Simulation summary

DFT (r2SCAN) predicts that Be₂GeSiP₄ [I4̄] has a largest electro-optic tensor element r_ij of 1.17 pm/V, a (n³r)_max of 32.4 pm/V and a maximum electro-optic figure of merit n³r/ε (ε along the field) of 3.13 pm/V.
DFT (r2SCAN) gives silver metaborate (AgBO₂) [I4̄2d] a largest electro-optic tensor element r_ij of 1.34 pm/V, a (n³r)_max of 12.0 pm/V and a maximum electro-optic figure of merit n³r/ε (ε along the field) of 0.95 pm/V.